Ti3Rh2In3 (P-62m), neutral In-on-Ti antisite, 24-atom cell, from the pure elements by PET-OMat-S (machine-learned potential) -> formation energy 1.28 eV
Sc₆Al₂CN (Fm-3m), neutral Sc antisite on the Al site, 40-atom cell, μ_i = μ_i(pure element) by r2SCAN meta-GGA -> formation energy 3.41 eV
ordered Sn₀.₂Si₀.₈C (Cm), neutral C monovacancy (site 3 of 5), 30-atom cell, μ_i = μ_i(pure element) by DFT (PBEsol) -> formation energy 1.57 eV
FrZnAs (P6₃/mmc), neutral Zn monovacancy, 24-atom cell, μ_i = μ_i(pure element) by DFT (PBEsol) (remark: doubtful) -> formation energy 1.76 eV
Y₃AlO₆ (R-3), neutral Li in an interstitial position, 40-atom cell, μ_i = μ_i(pure element) by TM (remark: doubtful: it includes the strain energy of another functional's geometry) -> formation energy 1.70 eV
PdNiAuIn₂ (P3m1), neutral Pd antisite on the In site (next to 3 Au and 6 Pd), 30-atom cell, μ_i = μ_i(pure element) by r²SCAN+rVV10 -> formation energy 1.03 eV
ordered In₀.₈₇₅Ga₀.₁₂₅P₀.₅As₀.₅ (Pmm2), neutral P antisite on the As site (next to 4 In), 32-atom cell, μ_i = μ_i(pure element) by DFT (PBEsol) -> formation energy -0.06 eV
VMoP₂ (P-3m1), neutral vanadium monovacancy, 36-atom cell, μ_i = μ_i(pure element) by DFT (PBEsol) -> formation energy 2.83 eV
La₃In₃Ga (P-1), neutral N in an interstitial position, 28-atom cell, μ_i = μ_i(pure element) by PET-MAD-S 1.6 (machine-learned potential) -> formation energy -1.60 eV
ordered Sn₀.₅Ge₀.₂₅Si₀.₂₅ (P-6m2), neutral Li in an interstitial position, 32-atom cell, μ_i = μ_i(pure element) by r2SCAN meta-GGA -> formation energy -0.07 eV
FeCo₃Al₂ (P4/mmm), neutral Fe monovacancy, 24-atom cell, μ_i = μ_i(pure element) by r2SCAN meta-GGA -> formation energy 3.51 eV
Ga₃Al₃PAs₅ (Pm), neutral Al monovacancy (site 3 of 3), 24-atom cell, μ_i = μ_i(pure element) by MACE-MPA-0 (machine-learned potential) -> formation energy 3.35 eV
ScFeSi (P4/nmm), neutral Sc monovacancy, 24-atom cell, μ_i = μ_i(pure element) by DFT (PBEsol) -> formation energy 3.64 eV
CoGa4Al (I4/mcm), neutral Al-on-Co antisite, 24-atom cell, from the pure elements by SOGGA11 (remark: doubtful: it includes the strain energy of another functional's geometry) -> formation energy 2.43 eV
MgScGa (P6₃/mmc), neutral Ga monovacancy, 36-atom cell, μ_i = μ_i(pure element) by PET-OMat-S (machine-learned potential) -> formation energy 1.97 eV
ordered MgIn₄.₅Ga₀.₅ (P4/mmm), neutral In self-interstitial, 24-atom cell, μ_i = μ_i(pure element) by r2SCAN meta-GGA -> formation energy 0.06 eV